Simulation summary

Within r2SCAN meta-GGA, Al6In17YO36 (P1) is found to have a theoretical bandgap energy of 2.46 eV.
Within r2SCAN meta-GGA, Ti6PtSn (Pm-3) is found to have a bulk modulus K of 142 GPa.
Ni7Tc3 (C2/m) was studied in r2SCAN meta-GGA, where its maximum local magnetic moment equals 1.15 Bohr magnetons, its saturation magnetization equals 0.00 T, its unsigned degree of spin polarisation at EF equals 0.00 % and its energy by which FM order is favored over the best competing order equals -24 meV per magnetic atom.
NaKSe (Pnma) was studied in r2SCAN+rVV10, where its ionisation energy of a hydrogen-like donor equals 83.4 meV, its effective Bohr radius of a hydrogenic donor equals 12.0 Å and its effective static dielectric constant seen by a point charge equals 7.5.
strontium tungstate (SrWO4) (P4/nbm) was studied in r2SCAN meta-GGA, where its magnetization M equals 0.00 μB per atom.
Within the study of a defect (r2SCAN, against HSE06's band edges), interstitial Al in CuAg2PSe4 (I-4) is found to have a formation energy of the defect with the Fermi level at mid-gap, under growth conditions that favour it of 3.19 eV and a midgap interstitial formation energy E_form relative to the elemental phase of 0.65 eV.
Al5Ge (Cmmm) was studied in DFT (PBEsol), where its ΔHf equals 0.05 eV atom⁻¹.
spinel Sc2CdSe4 was studied in HSE06 hybrid DFT, where its theoretical min. direct gap equals 1.37 eV, its theoretical band gap with SOC equals 1.21 eV, its ρ equals 4.80 g cm⁻³ and its formation energy ΔEcp relative to the most competing phases equals -5 meV per atom.
Y2AsS (R-3m) was studied in r2SCAN+rVV10, where its magnetization M equals 0.00 μB per atom.
In15MnSb8P8 (C2) was studied in r2SCAN+rVV10, where its ΔHf equals -0.23 eV atom⁻¹.
ThRh4B4 (P42/nmc) was studied in DFT (PBEsol), where its shear modulus μ equals 104 GPa and its Young's modulus of elasticity equals 275 GPa.
CaSr2F6 (Immm) was studied in r2SCAN+U, scaled to measurement, where its Eem(Mn²⁺) from r²SCAN+U equals 2.37 eV.
Within r2SCAN meta-GGA, the (010) face of Tc3Sc2Si4 (P2_1/c) is found to have a work function Φ of 3.68 eV.
NaZr5Te10 (P-1) was studied in r2SCAN+rVV10, where its ρ equals 5.73 g cm⁻³, its formation energy ΔEcp relative to the most competing phases equals 5 meV per atom, its cohesive energy equals 4.58 eV atom⁻¹ and its DOS at the Fermi level equals 0.36 per eV per atom.
Al2IrOs (Fm-3m) was studied in r2SCAN meta-GGA, where its ΔHf equals -0.80 eV atom⁻¹.
GaInS3 (P6_1) was studied in derived from HSE06, and from the study of doping limits (r2SCAN, against HSE06's band edges), where its energy difference between the n-type and p-type doping limits equals 2.32 eV.